DFT results

CaVO₂ (space group R3̄m) was studied in r2SCAN, quasi-harmonic to first order, where its direction-averaged linear expansion coefficient αL(300 K) computed with the r2SCAN functional equals 9.1 ppm/K, its mean αL (r²SCAN, 300–1000 K) equals 10.7 ppm/K, its mode-averaged Grüneisen parameter at 300 K calculated with the r²SCAN functional equals 1.37 and its isochoric temperature derivative of pressure at 300 K from r2SCAN equals 3.97 MPa/K.
Within r2SCAN, quasi-harmonic to first order, YAlO₃ (space group Pnma) is found to have a direction-averaged linear expansion coefficient αL(300 K) computed with the r2SCAN functional of 6.9 ppm/K, a mean αL (r²SCAN, 300–1000 K) of 8.7 ppm/K, a mode-averaged Grüneisen parameter at 300 K calculated with the r²SCAN functional of 1.44 and an isochoric temperature derivative of pressure at 300 K from r2SCAN of 4.23 MPa/K. In experiments on YAlO3 (Pnma), the linear thermal expansion coefficient is 9 10⁻⁶/K (perovskite, single crystal).
PaMnC₂ (space group P4/nmm) was studied in r2SCAN, quasi-harmonic to first order, where its direction-averaged linear expansion coefficient αL(300 K) computed with the r2SCAN functional equals 7.2 ppm/K, its mean αL (r²SCAN, 300–1000 K) equals 8.5 ppm/K, its mode-averaged Grüneisen parameter at 300 K calculated with the r²SCAN functional equals 1.74 and its isochoric temperature derivative of pressure at 300 K from r2SCAN equals 4.75 MPa/K.
Within r2SCAN, quasi-harmonic to first order, Ra₄Re₆O₁₉ (space group I23) is found to have a direction-averaged linear expansion coefficient αL(300 K) computed with the r2SCAN functional of 5.6 ppm/K, a mean αL (r²SCAN, 300–1000 K) of 6.6 ppm/K, a mode-averaged Grüneisen parameter at 300 K calculated with the r²SCAN functional of 1.03 and an isochoric temperature derivative of pressure at 300 K from r2SCAN of 2.26 MPa/K.
LiBiSe₂ (space group R3̄m) was studied in r2SCAN+rVV10, quasi-harmonic to first order, where its direction-averaged linear expansion coefficient αL(300 K) computed with the r2SCAN functional equals 27.5 ppm/K, its mode-averaged Grüneisen parameter at 300 K calculated with the r²SCAN functional equals 2.04 and its isochoric temperature derivative of pressure at 300 K from r2SCAN equals 3.41 MPa/K.
Within r2SCAN, quasi-harmonic to first order, BeAl₂O₄ (space group R3̄) is found to have a direction-averaged linear expansion coefficient αL(300 K) computed with the r2SCAN functional of 1.9 ppm/K, a mean αL (r²SCAN, 300–1000 K) of 4.0 ppm/K, a mode-averaged Grüneisen parameter at 300 K calculated with the r²SCAN functional of 0.39 and an isochoric temperature derivative of pressure at 300 K from r2SCAN of 0.94 MPa/K. When BeAl2O4 (chrysoberyl, Pnma) is measured, the linear thermal expansion coefficient is 6 10⁻⁶/K (principal axis 1). When BeAl2O4 (olivine, Pnma) is measured, the Grüneisen parameter is 1.272 (298 K, ultrasonic pulse).
double perovskite Cs₂AgInF₆ was studied in r2SCAN, quasi-harmonic to first order, where its direction-averaged linear expansion coefficient αL(300 K) computed with the r2SCAN functional equals 20.2 ppm/K, its mode-averaged Grüneisen parameter at 300 K calculated with the r²SCAN functional equals 1.39 and its isochoric temperature derivative of pressure at 300 K from r2SCAN equals 2.84 MPa/K.
Within r2SCAN, quasi-harmonic to first order, AlSbO₄ (space group Pbcn) is found to have a direction-averaged linear expansion coefficient αL(300 K) computed with the r2SCAN functional of 4.6 ppm/K, a mean αL (r²SCAN, 300–1000 K) of 6.4 ppm/K, a mode-averaged Grüneisen parameter at 300 K calculated with the r²SCAN functional of 1.14 and an isochoric temperature derivative of pressure at 300 K from r2SCAN of 3.19 MPa/K.